Simulation summary

Calculations on TaNbSi2P2 (space group P4mm) with DFT-PBEsol yield a resistivity times mean free path, ρλ (in the basal plane) of 34.25 10⁻¹⁶ Ω m², a resistivity times mean free path, ρλ (along c) of 31.37 10⁻¹⁶ Ω m², a Poisson's ratio (Hill average) of 0.281, a longitudinal speed of sound in a polycrystal of 6.551 km/s, a transverse speed of sound in a polycrystal of 3.615 km/s and an elastic Debye temperature of 488.2 K.
With DFT-r2SCAN, we obtain for the Mg-Zr-Ir-Ga compound MgZrIrGa (space group F-43m) a hole mass (harmonic mean over directions) of 0.528 m_e.
Calculations on the potassium niobium ruthenium oxide K2NbRuO6 (space group Fm-3m) with DFT-r2SCAN (remark: doubtful: a missing or small moment may come from starting with too little spin, or none) yield an energy of formation of -2.04 eV per atom.
Calculations on the Y-Rh-Ni compound Y2RhNi (space group P4/mmm) with PET-OMat-S (machine-learned potential) yield a shear modulus (Hill average) of 35.92 GPa, a Young's modulus (Hill average) of 95.31 GPa, an elastic constant C11 of 152.4 GPa, an elastic constant C12 of 58.27 GPa, an elastic constant C13 of 64.79 GPa and an elastic constant C33 of 144.8 GPa.
With DFT (LDA), we obtain for BiP3O4F4 (space group P1) a computed band gap of 3.08 eV.
With LDA (VWN), we obtain for the V-Cr compound V5Cr (space group Cmmm) a density of states within about 0.4 eV of the Fermi level of 1.422 states/eV per atom.
With HISS, we obtain for Co2Al2Si (space group P-3m1) (-2% uniaxial strain along [0001]) a volume of 12.1 Å³ per atom.
Calculations on Ga3N2P (space group I-4m2) with DFT-HSE06 yield a volume of 14.0 Å³ per atom.
With PET-MAD-S 1.6 (machine-learned potential), we obtain for the Sc-Pt compound Sc3Pt2 (space group P-3m1) an energy of formation of -1.18 eV per atom.
With DFT-PBEsol, we obtain for NbPd4 (space group I4/m) (-1% biaxial strain in the (001) plane) a volume of 14.8 Å³ per atom.
With DFT (LDA), we obtain for the zirconium rhodium bismuth antimonide Zr4Rh4BiSb3 (space group P-43m) an energy of formation of -0.94 eV per atom.
Calculations on ordered Mg0.5Zn0.5O (space group Cmmm) with DFT-PBEsol yield a volume of 12.4 Å³ per atom.
With DFT (LDA), we obtain for KAgTe (space group P-6m2) a volume of 29.7 Å³ per atom.
Calculations on the V-Mo compound V5Mo (space group P-3m1) (+2.4% biaxial strain in the (0001) plane) with optB88-vdW (remark: without LO-TO splitting) yield a top optical phonon of 268 cm⁻¹.
Calculations on the W-Ru-Co-Ni compound WRuCoNi (space group Pmmm) (+2% biaxial strain in the (001) plane) with DFT-PBEsol yield a volume of 12.5 Å³ per atom.
With DFT-HSE06, we obtain for AlScN2 (space group C2/m) (-3% biaxial strain in the (100) plane) a computed smallest direct gap of 2.215 eV.
Calculations on MgZnPb2Br8 (space group C2/m) (-3% uniaxial strain along [010]) with r2SCAN+D3(BJ) yield a volume of 30.1 Å³ per atom.
With r2SCAN+SOC, we obtain for the cesium magnesium gold selenide CsMgAuSe2 (space group Cmme) an energy of formation of -1.14 eV per atom.
With DFT (LDA), we obtain for HgZn3STe3 (space group P3m1) a computed band gap of 0.00 eV.
Calculations on GeSc4STe6 (space group P-3m1) with DFT (LDA) yield a computed band gap of 0.15 eV.
With DFT-HSE06, we obtain for MgLu2HfO6 (space group R-3) an energy of formation of -3.38 eV per atom.
Calculations on SrCaMgBiSb (space group Cmc2_1) with DFT-PBEsol yield a shear modulus (Hill average) of 23.96 GPa, a Young's modulus (Hill average) of 58.69 GPa, a Poisson's ratio (Hill average) of 0.225, a longitudinal speed of sound in a polycrystal of 3.622 km/s and a transverse speed of sound in a polycrystal of 2.158 km/s.
With DFT-HSE06, we obtain for the nickel chromium sulfide Ni2CrS4 (space group I-42m) a density of states within about 0.4 eV of the Fermi level of 0.578 states/eV per atom.
Calculations on monoclinic HfO2 with DFT-PBEsol yield a mean electronic relative permittivity of 4.949 and a long-wavelength refractive index (mean over directions) of 2.225. In experiments on HfO2 (monoclinic, P21/c), the refractive index is 1.88 (film, at 630 nm, sputtered 120 min, 410 nm thick, spectrophotometry). In experiments on HfO2 (phase not stated), the electronic permittivity is 4 (refractive index squared).
With DFT-PBEsol, we obtain for the hafnium niobium nitride HfNbN2 (space group Pmm2) a resistivity at 300 K of 27.7 μΩ cm.
Calculations on the zinc tin chloride ZnSnCl6 (space group R-3) (on the lattice of CdSnCl6) with DFT-r2SCAN yield a computed band gap of 2.08 eV.
Calculations on AgLiHgSiS4 (space group I-4) (on the lattice of AgLiHgSiSe4) with DFT-r2SCAN yield a computed band gap of 0.94 eV.
With HSE12s, we obtain for the Nb-Cu compound Nb5Cu (space group P4/mmm) a density of states within about 0.2 eV of the Fermi level of 0.891 states/eV per atom.
Calculations on the Ti-Mo-Cu-Ni compound Ti3MoCuNi (space group I4/mmm) with WC yield a density of states within about 0.4 eV of the Fermi level of 1.119 states/eV per atom.
With PBEsol on HSE06 bands + SOC, we obtain for NaIrS2 (space group R3m) an electron mobility at 300 K (mean over directions) of 135.6 cm²/(V s), an electron mobility at 300 K (in the basal plane) of 158.8 cm²/(V s), an electron mobility at 300 K (along c) of 89.24 cm²/(V s), a hole mobility at 300 K (mean over directions) of 18.21 cm²/(V s), a hole mobility at 300 K (in the basal plane) of 21.18 cm²/(V s) and a hole mobility at 300 K (along c) of 12.27 cm²/(V s).
Calculations on ordered Cd0.5Zn0.5S (space group P3m1) (-1% biaxial strain in the (0001) plane) with DFT-PBEsol yield a lowest optical phonon at the zone centre (negative if imaginary) of 51.09 cm⁻¹.
Calculations on the La-Ir-Cu compound La2Ir2Cu (space group Immm) with PET-OMat-S (machine-learned potential) yield a bulk modulus of 108 GPa.